Formula & Space group & System & Functional & Ionization potential [eV] \\
\hline
Ti2SnO6 & P-31m & (10-11) surface & r2SCAN+rVV10 & 7.7 \\
(010)-oriented Ag2MgGeO4 surface & Pc & - & r²SCAN & 5.4 \\
(0001)-oriented GdHI2 surface & P63/mmc & - & r2SCAN+rVV10 & 6.3 \\
NaSbBr4 & C2/c & (010) surface & r2SCAN+rVV10 & 6.9 \\
(101)-oriented melilite-type Ba2CoSi2O7 surface & - & - & r²SCAN & 3.5 \\
(001)-oriented Cs3SbI surface & C2/m & - & r2SCAN+rVV10 & 2.2 \\
(0001)-oriented HfSn2Se4 surface & R-3m & - & r2SCAN+rVV10 & 6.0 \\
SiSe & Cmc21 & (010) surface & r2SCAN+rVV10 & 5.0 \\
(10-1)-oriented Y3BiS6 surface & P21/m & - & r2SCAN+rVV10 & 5.7 \\
(100)-oriented perovskite LaScO3 surface & - & - & r2SCAN+rVV10 & 5.9 \\
(010)-oriented CsBiHgTe3 surface & Cmcm & - & r2SCAN+rVV10 & 3.2 \\
AgScO2 & P63/mmc & (10-10) surface & r²SCAN & 5.5 \\